DFT results

CoCuAl3 (P3m1, #156) was studied in MACE-MPA-0 (machine-learned potential), where its lowest optical phonon at the zone centre (negative if imaginary) equals 164.7 cm⁻¹.
Within PBE+D3(BJ), Ti2N2ClBr (Pmm2, #25) is found to have a lowest optical phonon at the zone centre (negative if imaginary) of 78.35 cm⁻¹.
SnGeSTe (R3m, #160) was studied in PBEsol, where its lowest optical phonon at the zone centre (negative if imaginary) equals 72.19 cm⁻¹.
Hf2Zr3N5 (C2/m, #12) was studied in MACE-MPA-0 (machine-learned potential), where its lowest optical phonon at the zone centre (negative if imaginary) equals 91.66 cm⁻¹.
Within PBEsol, HgGaAlO4 (R3m) is found to have a lowest optical phonon at the zone centre (negative if imaginary) of 27.65 cm⁻¹.
W3GeSi5 (Fmm2) was studied in PET-OMat-S (machine-learned potential), where its lowest optical phonon at the zone centre (negative if imaginary) equals 121.7 cm⁻¹.
Within PBE+D3(BJ), BiSbSe3 (R3m, #160) is found to have a lowest optical phonon at the zone centre (negative if imaginary) of 48.47 cm⁻¹.
Within PBE, Al5P4As (I-4) is found to have a lowest optical phonon at the zone centre (negative if imaginary) of 138.0 cm⁻¹, a mean electronic relative permittivity of 8.417 and a long-wavelength refractive index (mean over directions) of 2.901.
TiW2CN2 (P-6m2, #187) was studied in PET-MAD-S 1.6 (machine-learned potential), where its lowest optical phonon at the zone centre (negative if imaginary) equals 122.3 cm⁻¹.
In2Al3P4As (R3m) was studied in PBEsol, where its lowest optical phonon at the zone centre (negative if imaginary) equals 43.43 cm⁻¹.
Within PBEsol, Zr3CN2 (P-3m1) is found to have a lowest optical phonon at the zone centre (negative if imaginary) of 141.7 cm⁻¹.
PtBi2 (I4/mmm, #139) was studied in PBE, where its lowest optical phonon at the zone centre (negative if imaginary) equals 32.02 cm⁻¹.
Within rev-vdW-DF2, a nanosheet of graphite (C) (P6_3/mmc, #194) (3 layers) is found to have a lowest optical phonon at the zone centre (negative if imaginary) of 23.98 cm⁻¹.
Within PET-MAD-S 1.6 (machine-learned potential), Zn2AsI (P3m1) is found to have a lowest optical phonon at the zone centre (negative if imaginary) of 47.17 cm⁻¹.
TaNbGa6 (C2/m, #12) was studied in PBE, where its lowest optical phonon at the zone centre (negative if imaginary) equals 82.81 cm⁻¹.
HfWTe8 (P422) was studied in PET-OMat-S (machine-learned potential), where its lowest optical phonon at the zone centre (negative if imaginary) equals 63.85 cm⁻¹.
CdHgSeTe (P3m1, #156) was studied in PET-MAD-S 1.6 (machine-learned potential), where its lowest optical phonon at the zone centre (negative if imaginary) equals 28.13 cm⁻¹.
Within EAM (force field), NiCuAl (Cm) (remark: doubtful: it relaxed to a cell whose proportions differ from the given one's by over 8%) is found to have a lowest optical phonon at the zone centre (negative if imaginary) of 75.46 cm⁻¹.
Within Stillinger-Weber (force field), Zn5S3Te2 (C2, #5) is found to have a lowest optical phonon at the zone centre (negative if imaginary) of 105.0 cm⁻¹.
Within MACE-MPA-0 (machine-learned potential), Ag2Ni3Sn2 (Cm, #8) is found to have a lowest optical phonon at the zone centre (negative if imaginary) of 55.44 cm⁻¹.
ZnSnBr6 (R3, #146) was studied in PET-OMAD-S+D3(BJ) (machine-learned potential), where its lowest optical phonon at the zone centre (negative if imaginary) equals 60.57 cm⁻¹.
WMoSi4 (Cmme, #67) was studied in PET-OMAD-S (machine-learned potential), where its lowest optical phonon at the zone centre (negative if imaginary) equals 131.1 cm⁻¹.
Na3WMo2O6 (C2/m, #12) was studied in PBE, where its lowest optical phonon at the zone centre (negative if imaginary) equals 17.16 cm⁻¹.
Within PBE+D3(BJ), Pt2SSe2Te (P3m1, #156) is found to have a lowest optical phonon at the zone centre (negative if imaginary) of 45.30 cm⁻¹.
Zr2NbMoC4 (C2/m) was studied in MACE-MPA-0 (machine-learned potential), where its lowest optical phonon at the zone centre (negative if imaginary) equals 71.31 cm⁻¹.
Within PBE+D3(BJ), ZrSnS4 (P2/m, #10) is found to have a lowest optical phonon at the zone centre (negative if imaginary) of 40.23 cm⁻¹.
Within rev-vdW-DF2, TiSnSe4 (C2/m) is found to have a lowest optical phonon at the zone centre (negative if imaginary) of 40.04 cm⁻¹.
In2Ga3As5 (C2, #5) was studied in PET-OMat-S (machine-learned potential), where its lowest optical phonon at the zone centre (negative if imaginary) equals 65.32 cm⁻¹.
HfTa2C3 (P-3m1, #164) was studied in PBE, where its lowest optical phonon at the zone centre (negative if imaginary) equals 103.9 cm⁻¹.
PtSi4 (P4/nbm) was studied in PET-OMat-S (machine-learned potential), where its lowest optical phonon at the zone centre (negative if imaginary) equals 98.74 cm⁻¹.
Within MACE-MPA-0 (machine-learned potential), Ga4AlN3P2 (R3m, #160) is found to have a lowest optical phonon at the zone centre (negative if imaginary) of 65.00 cm⁻¹.
Within MACE-MPA-0 (machine-learned potential), FeTaO4 (P2_1/c, #14) (remark: not the ground state) is found to have a lowest optical phonon at the zone centre (negative if imaginary) of 67.38 cm⁻¹.